(1 1 0) AcNiSb surface (F-43m), NM calculation / r2SCAN / surface energy σ 0.84 J m⁻²
F4NiV (P21212) / r2SCAN+U / calculated minimum direct energy gap 1.64 eV
B6BeFe5Mo6 (P21/m) / r2SCAN / heat of formation -0.34 eV atom⁻¹
(1 1 0) NaO3Sb surface (Pm-3m) / r2SCAN (remark: perhaps lowered by a distortion) / surface energy σ 1.24 J m⁻²